Calculated properties

1. OH-terminated amorphous SiO₂ (4.1 OH nm⁻²), etch step (*O)2SiF2 + COF2(g) → (*O)SiF3 + *OCOF (COF2 breaking the Si-O back bond; once the site has reacted with 1 HF), at the Si that starts bonded to F at 1.57, F at 1.58, O at 1.59 and O at 1.61 Å, whose 1.61 Å bond breaks, 1.45 nm² cell: transition-state theory on RPBE//r2SCAN+rVV10 (remark: r2SCAN+rVV10 missed its lab check on barriers; one patch of a glass that a learned potential made; one site of one small amorphous model; the surface is metastable, as it has a lower form) log₁₀ of the barrier-crossing rate (s⁻¹ per free site) from the gas phase at 25 °C and 1 Torr -38.3, log₁₀ of the barrier-crossing rate (s⁻¹ per free site) from the gas phase at 250 °C and 1 Torr -21.7, log₁₀ of the barrier-crossing rate (s⁻¹ per free site) from the gas phase at 600 °C and 1 Torr -12.7
2. stepped 4H-SiC(0001̄) surface with bilayer steps, H-terminated except at the reaction site, reaction SiHCl3(g) → SiHCl2* + Cl* (dissociative adsorption) at two neighbouring atoms of a step's edge (bare Si and bare Si), 2.62 nm² cell: transition-state theory on r2SCAN+rVV10 (remark: this method missed its lab check on barriers; a lower path may exist; a spin crossing wasn't calculated; a structure isn't fully relaxed; its electronic state is in doubt) log10 r (r in s⁻¹ per free site), from the gas phase at 1 Torr and 1100 °C 2.2, log10 r (r in s⁻¹ per free site), from the gas phase at 1 Torr and 1350 °C 2.3, log10 r (r in s⁻¹ per free site), from the gas phase at 1 Torr and 1600 °C 2.3